Within DFT-PBEsol, the N(i)⁰ defect in Ti3CN2 (space group P-3m1, trigonal) (periodic cell with 24 atoms) is found to have a mean density of states in a window of roughly ±0.4 eV centred on E_F of 0.330 states/eV per atom. Within DFT-r2SCAN, Sn2PbSiGe4 (space group Pm, monoclinic) is found to have a mean density of states in a window of roughly ±0.4 eV centred on E_F of 0.083 states/eV per atom, a highest phonon frequency at q = 0 for the cell used in the calculation of 347.2 cm⁻¹ and a mixing energy relative to SnSiGe2 and SnPbGe2 in the Pm structure of 29.84 meV per atom. Within DFT-PBE, Sn3CSi12 (space group P3m1) is found to have a mean density of states in a window of roughly ±0.4 eV centred on E_F of 0.142 states/eV per atom and a mixing energy relative to SnSi3 and CSi3 in the P3m1 structure of 16.70 meV per atom. Ba2Sn5Ge (space group Amm2) was studied in DFT-PBE, where its mean density of states in a window of roughly ±0.4 eV centred on E_F equals 0.422 states/eV per atom. The V(N)⁰ defect in MoN (space group P6_3/mmc, hexagonal) (periodic cell with 32 atoms) was studied in DFT (LDA), where its mean density of states in a window of roughly ±0.4 eV centred on E_F equals 0.419 states/eV per atom. The V(Ge)⁰ defect (next to 1 C) in Ge3Si3C2 (space group P3m1, trigonal) (periodic cell with 32 atoms) was studied in GFN1-xTB (tight binding), where its mean density of states in a window of roughly ±0.4 eV centred on E_F equals 0.209 states/eV per atom. The In(Cd) defect (site 2 of 3) in MgCd (space group P3m1, trigonal) (16.7% In-doped, under +1.5% (0001) epitaxial strain) was studied in DFT-PBE, where its mean density of states in a window of roughly ±0.4 eV centred on E_F equals 0.392 states/eV per atom. Within DFT-r2SCAN, PdNi3Si4 (space group Pm, monoclinic) is found to have a mean density of states in a window of roughly ±0.4 eV centred on E_F of 0.273 states/eV per atom. The W(i)⁰ defect in NbWS4 (space group P-6m2, hexagonal) (periodic cell with 24 atoms) was studied in PBE+D3(BJ) (remark: doubtful: the average over energy may be far from the value at the Fermi level itself, and can even change the other way), where its mean density of states in a window of roughly ±0.4 eV centred on E_F equals 0.314 states/eV per atom. Within r²SCAN+rVV10, the Ni(Pd) defect in Pt3Pd2 (space group C2/m, monoclinic) (substitution level 1/12) (remark: doubtful) is found to have a mean density of states in a window of roughly ±0.4 eV centred on E_F of 1.299 states/eV per atom and a spin polarisation in the vicinity of the Fermi level of -13.62 %. Within DFT-r2SCAN, the V(N)⁰ defect (site 2 of 2) in Nb5C2N3 (space group P-6m2, hexagonal) (periodic cell with 40 atoms) is found to have a mean density of states in a window of roughly ±0.4 eV centred on E_F of 0.385 states/eV per atom. Within DFT-r2SCAN, Ta (space group Im-3m) is found to have a mean density of states in a window of roughly ±0.4 eV centred on E_F of 1.218 states/eV per atom. NbMoB4 (space group P6/mmm) was studied in DFT-PBEsol, where its mean density of states in a window of roughly ±0.4 eV centred on E_F equals 0.384 states/eV per atom. Within GFN1-xTB (tight binding), Si4CGe3 (space group Amm2, orthorhombic) (remark: doubtful: the average over energy may be far from the value at the Fermi level itself, and can even change the other way) is found to have a mean density of states in a window of roughly ±0.4 eV centred on E_F of 0.160 states/eV per atom. Within DFT-PBEsol, ZrSi2 (space group Cmcm, orthorhombic) is found to have a mean density of states in a window of roughly ±0.4 eV centred on E_F of 0.246 states/eV per atom. ZrGeSi (space group F222, orthorhombic) was studied in DFT-PBEsol, where its mean density of states in a window of roughly ±0.4 eV centred on E_F equals 0.333 states/eV per atom.